DFT results

gaseous RhBr2⁻, triplet, anion of: rhodium dibromide by ωB97X-D3(BJ) -> Rh-Br distance (center to ligand) 2.445 Å, Br-Rh-Br angle 180 degrees